PBEsol gives PdMnSbBi (P3m1) (+1.5% equibiaxial strain in (0001)) a strain along the (0001) plane normal of -1.618 %. r²SCAN gives SnSi7C8 (P3m1) (+1.2% equibiaxial strain in (0001)) a strain along the (0001) plane normal of -0.241 %. PBE gives CdZnS2 (P3m1) (-2.4% equibiaxial strain in (0001)) a strain along the (0001) plane normal of 1.664 %. PBE predicts that Hf3Zr2N5 (R-3m) (-1.5% biaxial strain in the (0001) plane) has a strain along the (0001) plane normal of 1.310 %. PBE predicts that wurtzite boron nitride (+1% equibiaxial strain in (0001)) has a strain along the (0001) plane normal of -0.106 %. PBE gives Ga5PAs4 (R3m) (+1% biaxial strain in the (0001) plane) a strain along the (0001) plane normal of -0.409 %. PBEsol gives SnSi4C5 (P3m1) (-0.75% equibiaxial strain in (0001)) a strain along the (0001) plane normal of 0.198 %. PBEsol gives NaTiNBr (R3m) (+1.5% equibiaxial strain in (0001)) a strain along the (0001) plane normal of -0.658 %.